Computed values

compound	symmetry	system	functional	result
PdAl6 intermetallic	Cmcm	-	r²SCAN	crystal density 3.97 g/cm^3; formation energy ΔEcp relative to the most competing phases 105 meV atom⁻¹; atomization energy per atom 3.86 eV per atom; electronic DOS g(EF) 0.38 per eV per atom
NaBi3O4Br2	Amm2	-	r²SCAN	crystal density 7.38 g/cm^3; formation energy ΔEcp relative to the most competing phases -28 meV atom⁻¹; atomization energy per atom 3.60 eV per atom
Mg3Ga2Se6 (magnesium gallium selenide)	P1	-	r2SCAN+rVV10	crystal density 4.06 g/cm^3; formation energy ΔEcp relative to the most competing phases 42 meV atom⁻¹; atomization energy per atom 3.60 eV per atom
ordered Sr0.8Ca0.2O	R-3m	-	r²SCAN	crystal density 4.74 g/cm^3; formation energy ΔEcp relative to the most competing phases 18 meV atom⁻¹; atomization energy per atom 5.35 eV per atom
Yb3AlO	Pm-3m	-	r²SCAN	crystal density 8.85 g/cm^3; formation energy ΔEcp relative to the most competing phases -48 meV atom⁻¹; atomization energy per atom 3.99 eV per atom; electronic DOS g(EF) 1.59 per eV per atom
thorium diarsenide	Pnma	-	r²SCAN	crystal density 8.71 g/cm^3; formation energy ΔEcp relative to the most competing phases -14 meV atom⁻¹; atomization energy per atom 5.10 eV per atom; electronic DOS g(EF) 0.05 per eV per atom
LaSeS	P2_1/c	-	r²SCAN	crystal density 5.62 g/cm^3; formation energy ΔEcp relative to the most competing phases -15 meV atom⁻¹; atomization energy per atom 5.23 eV per atom
Mg2CdS3 (magnesium cadmium sulfide)	C2/m	-	r2SCAN+rVV10	crystal density 3.88 g/cm^3; formation energy ΔEcp relative to the most competing phases 34 meV atom⁻¹; atomization energy per atom 3.72 eV per atom
NpSe3 (neptunium selenide)	P2_1/m	-	r2SCAN+rVV10	crystal density 7.26 g/cm^3; formation energy ΔEcp relative to the most competing phases 14 meV atom⁻¹; atomization energy per atom 4.49 eV per atom; electronic DOS g(EF) 0.10 per eV per atom
RbLaS4 (rubidium lanthanum sulfide)	P4/nbm	-	r2SCAN+rVV10	crystal density 3.75 g/cm^3; formation energy ΔEcp relative to the most competing phases 23 meV atom⁻¹; atomization energy per atom 4.38 eV per atom
Cu8FeGa7O16 (copper iron gallium oxide)	P1	-	HSEsol	crystal density 5.90 g/cm^3; formation energy ΔEcp relative to the most competing phases 147 meV atom⁻¹
Ca3AgAl3Ge2 (calcium silver aluminum germanide)	P-62m	-	r2SCAN+rVV10	crystal density 4.04 g/cm^3; formation energy ΔEcp relative to the most competing phases -32 meV atom⁻¹; atomization energy per atom 3.79 eV per atom; electronic DOS g(EF) 0.16 per eV per atom
HfZr2N (hafnium zirconium nitride)	P6_3/mmc	-	r2SCAN+rVV10	crystal density 8.78 g/cm^3; atomization energy per atom 6.86 eV per atom; electronic DOS g(EF) 0.799 per eV per atom
Zn5TeSe4	I-4m2	-	r2SCAN+rVV10	crystal density 5.42 g/cm^3; formation energy ΔEcp relative to the most competing phases 14 meV atom⁻¹; atomization energy per atom 2.91 eV per atom
Ag8Hg8CoSb7Se16	P1	-	r2SCAN+rVV10	crystal density 7.76 g/cm^3; formation energy ΔEcp relative to the most competing phases 74 meV atom⁻¹; atomization energy per atom 2.61 eV per atom; electronic DOS g(EF) 0.20 per eV per atom
BiGaO3 (bismuth gallium oxide)	R3m	-	r²SCAN	crystal density 8.71 g/cm^3; formation energy ΔEcp relative to the most competing phases 64 meV atom⁻¹; atomization energy per atom 4.33 eV per atom
Ba6ZrO8 (barium zirconium oxide)	Fm-3m	-	r²SCAN	crystal density 5.54 g/cm^3; formation energy ΔEcp relative to the most competing phases 57 meV atom⁻¹; atomization energy per atom 5.70 eV per atom
CsK2Cu3As2 (cesium potassium copper arsenide)	R-3m	-	r²SCAN	crystal density 4.40 g/cm^3; formation energy ΔEcp relative to the most competing phases -19 meV atom⁻¹; atomization energy per atom 2.88 eV per atom
Nb2Te (niobium telluride)	C2/m	-	r2SCAN+D4	crystal density 7.60 g/cm^3; formation energy ΔEcp relative to the most competing phases 88 meV atom⁻¹; electronic DOS g(EF) 0.50 per eV per atom
Cr3Si-type V3Ge	-	spin-restricted	r²SCAN	crystal density 7.05 g/cm^3; atomization energy per atom 4.86 eV per atom; electronic DOS g(EF) 1.593 per eV per atom
La2Ir2Cu intermetallic	Immm	-	r²SCAN	crystal density 11.27 g/cm^3; formation energy ΔEcp relative to the most competing phases 32 meV atom⁻¹; atomization energy per atom 5.82 eV per atom; electronic DOS g(EF) 0.56 per eV per atom
Mg2Ga2O5 (magnesium gallium oxide)	R3m	-	r²SCAN	crystal density 4.54 g/cm^3; formation energy ΔEcp relative to the most competing phases 130 meV atom⁻¹; atomization energy per atom 4.96 eV per atom
tetragonal erbium phosphate	-	-	r²SCAN	crystal density 6.24 g/cm^3; formation energy ΔEcp relative to the most competing phases -183 meV atom⁻¹
Ba3MgO4	Pnma	-	r2SCAN+rVV10	crystal density 5.83 g/cm^3; atomization energy per atom 5.26 eV per atom
Ca16Cr15VO48 (calcium chromium vanadium oxide)	P-1	-	r2SCAN+U	crystal density 4.42 g/cm^3; formation energy ΔEcp relative to the most competing phases 47 meV atom⁻¹
La3MgO (lanthanum magnesium oxide)	Pm-3m	-	r2SCAN+rVV10	crystal density 5.72 g/cm^3; formation energy ΔEcp relative to the most competing phases -32 meV atom⁻¹; atomization energy per atom 4.80 eV per atom; electronic DOS g(EF) 0.70 per eV per atom
inverse perovskite Nd3PbN	-	-	r²SCAN	crystal density 8.57 g/cm^3; formation energy ΔEcp relative to the most competing phases -13 meV atom⁻¹; electronic DOS g(EF) 0.59 per eV per atom
Bi7Al8Mo(BO3)16	C2	-	r²SCAN	crystal density 4.18 g/cm^3; formation energy ΔEcp relative to the most competing phases 66 meV atom⁻¹; atomization energy per atom 6.02 eV per atom
A15 Ti3Ir	-	-	r2SCAN+rVV10	crystal density 8.98 g/cm^3; formation energy ΔEcp relative to the most competing phases -26 meV atom⁻¹; atomization energy per atom 6.19 eV per atom; electronic DOS g(EF) 0.94 per eV per atom
Gd3ScMo6O24 (gadolinium scandium molybdenum oxide)	P1	-	r²SCAN	crystal density 5.38 g/cm^3; formation energy ΔEcp relative to the most competing phases 20 meV atom⁻¹; atomization energy per atom 6.14 eV per atom
PdPt6Cu intermetallic	Fm-3m	-	r²SCAN	crystal density 18.80 g/cm^3; formation energy ΔEcp relative to the most competing phases 2 meV atom⁻¹; atomization energy per atom 5.32 eV per atom; electronic DOS g(EF) 1.18 per eV per atom
CaTiSb2 (calcium titanium antimonide)	R-3m	-	r2SCAN+rVV10	crystal density 5.30 g/cm^3; formation energy ΔEcp relative to the most competing phases 48 meV atom⁻¹; atomization energy per atom 3.99 eV per atom; electronic DOS g(EF) 0.29 per eV per atom